Y4CaCdSe8 in F-43m | WC (remark: doubtful: it includes the strain energy of another functional's geometry) | energy of mixing from Y2CaSe4 and Y2CdSe4 in the Fd-3m structure: 2.269 meV/atom